Simulation summary

r2SCAN ΔSCF on r2SCAN+rVV10 geometries predicts that a surface Ti atom (bonded to 5 N, and to O of the adsorbate; level with the adsorbate-free surface's top heavy atom; one of 3 alike) beside the adsorbed product of the step Ti(OiPr)4 → Ti(OiPr)3* + OiPr* on bare TiN(100) surface (adsorbed at a surface density of 0.86 × 10¹⁴ per cm²) (remark: its lab check passed, but had no case like this; not fully relaxed in its magnetic state; its calibration, in a metal, may not carry over; the product may have lower forms) has a core-level Ti 2p3/2 binding energy (from the Fermi level, calibrated to one measured line) of 454.97 eV.